First-principles data

Crystal, Symmetry, System, Method, Remark, Result
HfTaTi3Ir, R3m, -, r2SCAN+rVV10, doubtful: it includes the strain energy of another functional's geometry, excess enthalpy over a mechanical mixture of R-3m Ta2Ti3Ir and R-3m Hf2Ti3Ir -2.333 meV/atom
Ga3Al5As8, P3m1, -, M08-HX, -, calculated VBM–CBM gap 4.02 eV
CoInO4, P2_1/c, -, LDA+U, -, magnetic moment per atom 0.33 Bohr magnetons per atom
CdTl4P4S, R3m, -, r2SCAN+SOC, -, atomic volume 27.0 Å^3/atom
Ca2Pd, I4/mcm, -, PET-OMat-S (machine-learned potential), -, atomic volume 27.7 Å^3/atom
Tl2CdGeS4, I-42m, -, PBEsol, -, hole effective mass (harmonic mean over directions) 0.627 m_e; modulus of rigidity (Hill average) 12.38 GPa; Young's modulus E in the Hill approximation 33.05 GPa; C11 51.21 GPa; C12 19.46 GPa
ZrTiSe4Br4, C2, on the lattice of ZrTiS4Br4, rVV10, -, lowest q = 0 optical phonon frequency ν_opt (minus sign if imaginary) 57.69 cm⁻¹
ordered SiTe1.5S0.5, Cm, -, optPBE-vdW, -, formation energy per atom -0.17 eV atom⁻¹